We ran GGA-PBEsol on BaLiSb2Sc (I-4m2, tetragonal) and found that its compression modulus is 37 GPa.

When KRhTe2 (P-3m1, trigonal) is calculated with PET-OMat-S (machine-learned potential), the compression modulus is 42 GPa.

We ran GGA-PBEsol on GeLiRuTa (F-43m, cubic) and found that its compression modulus is 191 GPa.

When Al2C2MoTi3 (P3m1, trigonal) is calculated with HSE, the compression modulus is 167 GPa.

We ran PET-OMAD-S (machine-learned potential) on Al2Ru (Fddd, orthorhombic) and found that its compression modulus is 165 GPa.

We ran GGA-PBEsol on LiNaNi2O4 (P-1, triclinic) and found that its compression modulus is 124 GPa.

We ran HSE on CScY2Zn (P4/mmm, tetragonal) and found that its compression modulus is 83 GPa.

When Cu2NSr4 (I4/mmm, tetragonal) is calculated with PET-OMat-S (machine-learned potential), the compression modulus is 31 GPa.